Calculated properties

| Crystal | Symmetry | System | Theory | Remark | Result |
|---|---|---|---|---|---|
| rhombohedral LaAlO3 | R-3c | Ru migration by the interstitial mechanism, path: the lowest for long-range travel, charge +1 | r2SCAN meta-GGA | rough, as the host's stress is far from linear; a rival form or path lies close; the supercell may bias an open shell's anisotropy; an unconfirmed saddle; depends on the cell's size; not checked against measurements | ∂Em/∂ε_biax in the (001) plane, tensile strain positive 9 meV/%; lowest (signed) strain coefficient of the migration energy among orientations, under uniaxial tension along [100] -109 meV/%; max. dE_m/dε over orientations (uniaxial stress ∥ [100], tensile ε > 0) 131 meV/% |
| theta-Al2O3 | C2/m | Ni migration by the interstitial mechanism, path: the lowest for long-range travel along one line, charge +2 | r2SCAN meta-GGA | a rival form or path lies close; the supercell may bias an open shell's anisotropy; not checked against measurements | ∂Em/∂ε_biax in the (001) plane, tensile strain positive -153 meV/%; strain derivative of the migration barrier for uniaxial stress along [100] (tensile strain positive) -29 meV/% |
| sinoite (disilicon dinitride oxide) | - | Cuᵢ diffusion, path: the lowest for long-range travel along one line, charge 0 | GGA-PBEsol | the supercell may bias an open shell's anisotropy; not checked against measurements | ∂Em/∂ε_biax in the (001) plane, tensile strain positive -38 meV/%; strain derivative of the migration barrier for uniaxial stress along [100] (tensile strain positive) -13 meV/% |